Task: estimate the HSE06 result for Ba8P4OF2 (#139).
Answer: calculated band gap 1.3 eV

Task: estimate the r2SCAN result for Ti6Pd5Sb (Cmmm).
Answer: average volume per atom 16 Å³ per atom

Q: What does r2SCAN give for NaLi4Cu3F12 (Im-3)?
A: The formation enthalpy is -2.5 eV atom⁻¹.

Task: estimate the r2SCAN result for Ti4AlSnN2 (P-6m2).
Answer: interband part of Im ε(ω) at a photon energy of 0.5 eV 49, interband part of Im ε(ω) at a photon energy of 0.75 eV 43, interband part of Im ε(ω) at a photon energy of 1 eV 36, interband part of Im ε(ω) at a photon energy of 1.25 eV 22, interband part of Im ε(ω) at a photon energy of 1.5 eV 20 and interband part of Im ε(ω) at a photon energy of 2 eV 21

Q: What does HSE06 give for VRu2Ir (#40)?
A: The calculated band gap is 0.0 eV.

Q: What does r2SCAN shifted to the HSE06 gap give for PmTbS3 (#62)?
A: The refractive index at 589 nm for light polarized along a is 2.84, the refractive index at 589 nm for light polarized along b is 2.87 and the real part of the refractive index for E ∥ c at 589 nm is 2.87.

Q: What does r2SCAN give for Bi2ZnO4 (#12)?
A: The elastic constant C46 is -2.5 GPa.

Q: What does HSE06 give for CaPtAs2 (#10)?
A: The calculated electronic band gap Eg with SOC included is 0.00 eV.

Task: estimate the r2SCAN result for LaMn4Sn6 (I-42m).
Answer: La 5d PDOS at EF (states/eV/La atom) 0.86, La 4f PDOS at EF (states/eV/La atom) 0.17, Mn 3d PDOS at EF (states/eV/Mn atom) 0.82, Sn 5s PDOS at EF (states/eV/Sn atom) 0.051 and Sn 5p PDOS at EF (states/eV/Sn atom) 0.38

Task: estimate the r2SCAN result for YSc5Ga3 (P63/mcm).
Answer: ρλ along the worst axis 27.0 ×10⁻¹⁶ Ω m² and spin polarization P of the electric current 38 %

Q: What does r2SCAN give for Na2AgTcF8 (#65)?
A: The largest on-site spin moment (sphere-integrated) is 1.66 μ_B.

Task: estimate the r2SCAN result for YMnCoSi2 (#119).
Answer: interband part of Im ε(ω) at a photon energy of 0.5 eV 34, interband part of Im ε(ω) at a photon energy of 0.75 eV 28, interband part of Im ε(ω) at a photon energy of 1 eV 36, interband part of Im ε(ω) at a photon energy of 1.25 eV 29, interband part of Im ε(ω) at a photon energy of 1.5 eV 20 and interband part of Im ε(ω) at a photon energy of 2 eV 15

Task: estimate the r2SCAN result for LaIn2Ge2 (P-3m1).
Answer: average volume per atom 26 Å³ per atom

Task: estimate the r2SCAN result for Mg2NiRhP2 (#72).
Answer: Drude plasma energy ħΩ_p 2.91 eV, rms Fermi velocity ⟨v_F²⟩^(1/2) 3.26 ×10⁵ m/s, bulk resistivity × electron mean free path 21.1 ×10⁻¹⁶ Ω m², plasma frequency along the direction where it is lowest 2.48 eV, maximum plasma frequency 3.26 eV and best-axis ρλ 17.4 ×10⁻¹⁶ Ω m²

Task: estimate the r2SCAN result for MoMnAs2 (Pmn21).
Answer: formation enthalpy -0.3 eV atom⁻¹

Q: What does r2SCAN give for Sc2RuIrGa4 (#38)?
A: The average Bader volume of Sc is 11.3 Å3, the average Bader volume of Ru is 21.6 Å3, the average Bader volume of Ir is 24.1 Å3 and the average Bader volume of Ga is 16.2 Å3.

Q: What does r2SCAN give for Y4RuIr (#15)?
A: The CIELAB lightness L* is 75, the CIELAB red-green coordinate a* is 1, the color parameter b* is -2 and the chroma (C*ab) is 2.

Task: estimate the r2SCAN result for Fr3MnH6 (#225).
Answer: interband part of Im ε(ω) at a photon energy of 3 eV 0.46 and interband part of Im ε(ω) at a photon energy of 5 eV 3.7

Task: estimate the r2SCAN result for Tl2ScInO6 (#146).
Answer: Tl 6s electron count per atom (filled states) 0.8, mean energy of the filled thallium 6s states measured from the valence band edge -4.93 eV, Tl 6p electron count per atom (filled states) 0.7, mean energy of the filled thallium 6p states measured from the valence band edge -2.46 eV, Sc 3d electron count per atom (filled states) 1.1 and mean energy of the filled scandium 3d states measured from the valence band edge -2.32 eV

Task: estimate the r2SCAN+rVV10 result for Cu3Ga3Te4Se2 (Cc).
Answer: formation enthalpy -0.4 eV atom⁻¹

Task: estimate the r2SCAN result for ThPt3Si (#107).
Answer: average Th Bader charge 2.06 e, average Pt Bader charge -1.17 e and average Si Bader charge 1.46 e

Task: estimate the r2SCAN+rVV10 result for BaPt2BiSb (#11).
Answer: density of states at the Fermi level 0.49 per eV per atom

Q: What does r2SCAN give for La3IO8 (Cmcm)?
A: The calculated Eg^dir (with SOC) is 3.20 eV.

Q: What does r2SCAN+rVV10 give for C5H16N2O11S2U (#2)?
A: The convex hull distance ΔE_hull is 111 meV/atom, the energy of cohesion is 4.46 eV atom⁻¹, the density ρ is 2.99 g cm⁻³ and the ΔHf (incl. SOC) is -0.974 eV atom⁻¹.